DFT results

When YCl2⁻ formation by electron attachment to gas-phase YCl2I with loss of a neutral iodine atom is calculated with B2GP-PLYP-D3(BJ)//ωB97X-D3(BJ) (remark: not checked against measurements), the thermodynamic threshold energy at 0 K is 2.35 eV.
We ran LAK on r2SCAN geometries on an O atom (bonded to 1 Ga and 3 Zn at 1.94 to 2.05 Å) in amorphous Ga-Zn-O with Ga:Zn = 1:1 (defect-free, quenched sample 1) (remark: such values missed their lab check; a learned potential made the glass; the sign means little, as η is near 1) and found that its ¹⁷O C_Q is -1.87 MHz.